formula; case; theory; remark; result
Pca2_1 Hf₀.₅Zr₀.₅O₂ (011) slab in vacuum (8 cation layers); polar axis c, Hf and Zr in alternate planes, with 3 H2O taken up on each face and 1 × (H⁺ taken off on the positive face and H⁺ added on the negative face) per 37 Å² cell; r2SCAN+rVV10; not checked against measurements; "avg. O bond length (O CN = 3, positive polar face) 2.10 Å; average Bader charge of 3-fold coordinated O on the positive polar surface -1.31 e; mean metal–OH distance for OH bonded to 1 metal atom at the positive polar face 2.07 Å; average net Bader charge of 1-fold cation-coordinated OH at the positive polar surface -0.69 e; mean metal–OH distance for OH bonded to 2 metal atoms at the positive polar face 2.18 Å; Bader charge averaged over OH species bonded to 2 cations at the surface with positive bound charge -0.70 e"
third intermediate in the aqueous cleavage of the Si-N bond of Si(NHSiH3)2F-NHSiH3 (a cluster model of silicon nitride) by HF with HCl; "3 further explicit waters, etchant at 1 mol/L, its parts already together, associative path; at this point: adduct"; ωB97M-V/SMD//B3LYP-D4; -; "Wiberg index of the scissile Si–N bond to the leaving group 0.46; IAO partial charge of the central Si 1.83 e; q_IAO(leaving N) -0.92 e; Wiberg bond index of the newly formed Si–O bond 0.43"
zinc blende GaN co-doped with 12.5% Zn and 12.5% Ti on the cation sites; stress-free, one quasi-random Ga36Zn6Ti6N48 cell; r2SCAN+rVV10; not checked against measurements; total energy difference with respect to the wurtzite phase -9.8 meV per formula unit
gas-phase reaction CH3CCH → CH2CCH + H; -; r2SCAN-D4//PBE0-D3(BJ); -; 298 K enthalpy of reaction 351.0 kJ/mol